First-principles data

CuGe3NiO8 in No. 8
functional: revPBE0
atomic volume: 10 Å^3/atom

Cd2CuZnO4 in P-42m
functional: r2SCAN meta-GGA
remark: doubtful: it relaxed to a cell whose proportions differ from the given one's by over 8%
atomic volume: 13 Å^3/atom

Pt2Al3 in I4/mmm
functional: HSE06 hybrid DFT
atomic volume: 15 Å^3/atom

ruthenium(VIII) oxide in No. 15
functional: rVV10
atomic volume: 15 Å^3/atom

AgHSe in No. 39, (100) biaxial strain, ε = +2%
functional: r2SCAN+D3(BJ)
atomic volume: 20 Å^3/atom

Sm3CoSn in Pm-3m
functional: DFT (PBEsol)
remark: doubtful
atomic volume: 27 Å^3/atom

AgPd2V in No. 123
functional: DFT-LDA
atomic volume: 14 Å^3/atom

Lu4O9Sr3 in No. 146
functional: mBEEF
atomic volume: 16 Å^3/atom